r2SCAN ΔSCF on r2SCAN+rVV10 geometries predicts that a Cl atom (no bond to the surface; accepting 3 H bonds from O) of reacted ZrCl4 (split into Cl3Zr (on O) and Cl (with no bond to the surface)) on Si(111) with a full monolayer of OH in on-top sites (coverage 0.87 per nm²) (remark: not checked against measurements; an idealized termination; other products may be lower) has a core-level Cl 2p3/2 binding-energy shift (relative to Cl bonded to Zr in gaseous ZrCl4) of -3.91 eV, an initial-state part of the Cl 2p3/2 shift (relative to Cl bonded to Zr in gaseous ZrCl4) of -2.57 eV and a final-state (screening) part of the Cl 2p3/2 shift (relative to Cl bonded to Zr in gaseous ZrCl4) of -1.34 eV.
transition-state theory on PBEsol with r2SCAN+rVV10's prefactor gives a single Bi adatom at an A step (with a square microfacet) of Zn(0001) (remark: the same calculation in r2SCAN+rVV10 missed its lab check on barriers; only a scale, as the barrier is under 3 kT) a rate per path of descending the step by exchange (25 °C) of 3.5e+11 s⁻¹, a rate per path of descending the step by exchange (100 °C) of 4.6e+11 s⁻¹, a rate per path of descending the step by exchange (250 °C) of 6.3e+11 s⁻¹ and a rate per path of descending the step by exchange (400 °C) of 7.5e+11 s⁻¹.
HSE06 predicts that Au_{Mg} in MgZnSe₂ [P4̄m2] (an ordered alloy) (remark: a lower state may be missing; a further charge may be stable) has a highest stable charge of 1 e and a lowest stable charge of -1 e.
r2SCAN+rVV10 gives the band of the O-H stretch of hydrogen-bonded OH bonded to three La (one mode per cell) at the reacting site after the step O-H* + MoO2Cl2 → O-MoO2Cl* + HCl on hydroxylated hexagonal La₂O₃(0001) with 10.0 × 10¹⁴ OH per cm² (1.2 nm² cell) (remark: not checked against measurements; one of several forms of this termination; the product may have lower forms) an infrared intensity (per cell, field normal to the surface) of 17 km/mol.
HSE06 gives Ti on Hf's site next to Zr on Hf's site in HfO2 [Pca21] (charge -2, spin 1, about C1 symmetry, nucleus: Ti with 7 O at 2.15 to 2.40 Å, part of the defect and with the most spin) (remark: the electron may be partly the host's own) a net spin on the atom (in its Voronoi cell) of 1.656 electrons, a net s spin on the atom (in its PAW sphere) of 0.008 electrons, a net p spin on the atom (in its PAW sphere) of 0.010 electrons and a net d spin on the atom (in its PAW sphere) of 1.557 electrons.
binary-encounter-Bethe (BEB) theory on G0W0 levels//ωB97X-D3(BJ) predicts that gaseous LaCl2(OiPr) (name: dichloro(isopropoxo)lanthanum) (remark: not checked against measurements) has an electron-impact ionization rate coefficient (Maxwellian electrons, kT = 2 eV) of 5.7e-16 m³/s, an electron-impact ionization rate coefficient (Maxwellian electrons, kT = 3 eV) of 5e-15 m³/s, an electron-impact ionization rate coefficient (Maxwellian electrons, kT = 5 eV) of 3.3e-14 m³/s and an electron-impact ionization rate coefficient (Maxwellian electrons, kT = 10 eV) of 1.7e-13 m³/s.
DD-PBE0 on HSE06 geometries gives the C_{O}–Sr_{Zr} center in baddeleyite (zirconia) (charge +1, spin 1/2, on the O site with 3 Zr at a mean 2.09 Å, about C1 symmetry, nucleus: O with 4 Zr at 2.13 to 2.28 Å, 3.09 Å from the atom with the most spin) (remark: this charge is never the stable one) an isotropic ¹⁷O hyperfine coupling a of -5.72 MHz, an axial ¹⁷O hyperfine coupling b (A∥ = a + 2b) of -4.31 MHz, a quadrupole coupling eQVzz/h of ¹⁷O of 0.39 MHz and a net spin on the atom (in its Voronoi cell) of 0.032 electrons.
HSE06 on r2SCAN geometries predicts that a Zn atom (with a share of the trapped electrons; neighbours O at 2.04, 2.05 and 2.11 Å; nearest metal Zn at 2.58 Å; 1.67 Å from the defect) at an O vacancy (charge 0; the missing O was bonded to 3 Zn; nearest metals Zn at 1.6 Å, Zn at 1.7 Å, Zn at 2.1 Å, Zn at 3.0 Å and Zn at 3.0 Å) in amorphous In-Ga-Zn oxide (In:Ga:Zn = 1:1:4) (remark: such values missed their lab check; a learned potential made the glass) has a quadrupole coupling C_Q of ⁶⁷Zn of -11.0 MHz and a field-gradient asymmetry η of 0.30.
LAK ΔSCF on r2SCAN geometries gives the O atom (of those within 4 Å) whose 1s level changes most at an O vacancy holding one H (charge +1) in amorphous In-Ga-Zn oxide (In:Ga:Zn = 3:1:2) (remark: not checked against measurements; a learned potential made the glass; without the cell's charged background, about 0.2 eV higher per unit of positive charge; some sites aren't minima in HSE06; some sites include a lasting rearrangement of the glass) a core-level O 1s binding-energy shift (relative to its element's mean in the defect-free film, mean over 21 sites) of 0.01 eV, a core-level O 1s binding-energy shift (relative to its element's mean in the defect-free film, lowest of 21 sites) of -0.86 eV and a core-level O 1s binding-energy shift (relative to its element's mean in the defect-free film, highest of 21 sites) of 0.75 eV.
HSE06 on r2SCAN geometries gives a Zn atom (bonded to 4 O; 3.56 Å from the defect) at an O vacancy (charge 0; the missing O was bonded to 2 In and 1 Zn; nearest metals Zn at 1.2 Å, In at 1.9 Å, In at 2.1 Å, Zn at 3.2 Å and Zn at 3.4 Å) in amorphous indium zinc oxide with an atomic In:Zn ratio of 1:3 (remark: such values missed their lab check; a learned potential made the glass) a quadrupole coupling C_Q of ⁶⁷Zn of 13.3 MHz.
r2SCAN predicts that Mg on In's site next to Sn on In's site in zinc-blende InP [F-43m] (in its lowest form at each charge) has a relaxation volume (charge 0) of -2.5 Å³, a slope of the formation energy with tensile biaxial strain in the (001) plane (charge 0, minimum over orientations) of 7 meV/%, a slope of the formation energy with tensile biaxial strain in the (001) plane (charge 0, maximum over orientations) of 11 meV/%, a slope of the formation energy with tensile strain under uniaxial stress along [110] (charge 0, minimum over orientations) of 3 meV/% and a slope of the formation energy with tensile strain under uniaxial stress along [110] (charge 0, maximum over orientations) of 5 meV/%.
harmonic transition-state theory on rev-vdW-DF2 gives the step 1,3-cyclohexadiene* → cyclo[CH₂CHCHCHCHCH]* + H* on Mo(110) bearing a precoverage of 5.3 Br atoms per nm² (1.12 nm² cell, chd: 1,3-cyclohexadiene) (remark: this method missed its lab check on clean surfaces' barriers; the layer rearranges into a higher form than its reference, and a lower one may exist; any barrier to entering the layer is left out; may be too fast, as any rise to the separated fragments isn't counted) a log10 of the reaction probability per collision from the gas (300 °C, if the layer doesn't block it) of 0.0.
r2SCAN ΔSCF predicts that the F_{O}–V_{O} center in hafnon (hafnium silicate) (charge -1, atom: O with 1 Si at 1.75 Å and 2 Hf at 2.10 to 2.21 Å, 4.8 Å from the defect) (remark: such values missed their lab check) has an initial-state part of the O 1s shift (relative to the perfect crystal) of -0.86 eV.
RPBE predicts that strontium fluoride [Fm3̄m] (fluorite-type structure, in shear on (001) along [100], other stresses relaxed) (remark: not checked against measurements; in r2SCAN an instability sets in before the peak) has an engineering shear strain at the peak stress of 38.5 %.
r2SCAN+rVV10 predicts that a single B adatom on bare GaN(10-10) has a distance to the nearest N atom (at the easiest hop's saddle) of 1.46 Å, a height above the clean surface's outermost atom (at the easiest hop's saddle) of 0.62 Å, a Bader charge (at the easiest hop's saddle) of 1.59 e and a magnitude of its Hirshfeld spin moment (at the easiest hop's saddle) of 0.21 μB.
HSE06 predicts that Ti on Ga's site next to a vacancy of Ga in β-Ga2O3 [C2/m] (in its lowest form at each charge) (remark: the spin is unsure; the supercell may bias an open shell's anisotropy; not checked against measurements) has a change in formation energy at a hydrostatic volume change of -1.5% (charge +1, Fermi level at the valence band top) of 0 meV, a change in formation energy at a hydrostatic volume change of +1.5% (charge +1, Fermi level at the valence band top) of -17 meV, a change in formation energy at -2% biaxial strain in the (001) plane (charge +1, Fermi level at the valence band top) of -138 meV, a change in formation energy at +2% biaxial strain in the (001) plane (charge +1, Fermi level at the valence band top) of 191 meV, a change in formation energy at -1% strain under uniaxial stress along [100] (charge +1, Fermi level at the valence band top) of 26 meV and a change in formation energy at +1% strain under uniaxial stress along [100] (charge +1, Fermi level at the valence band top) of -24 meV.